Computed values

| formula | symmetry | case | method | remark | activation energy for Nb-vacancy-mediated diffusion at equilibrium under Nb-rich conditions, referenced to the most stable site [eV] | equilibrium E$_{a}$ for Nb-vacancy-assisted diffusion from the ground-state site, N-rich [eV] |
|---|---|---|---|---|---|---|
| tetragonal Nb$_{4}$N$_{3}$ | I4/mmm, no. 139 | dissolved W, rich limits set by the pure elements or spontaneous vacancies, ignoring other compounds | RPBE on r²SCAN geometries | the same calculation in r2SCAN missed its lab check | 4.82 | 3.45 |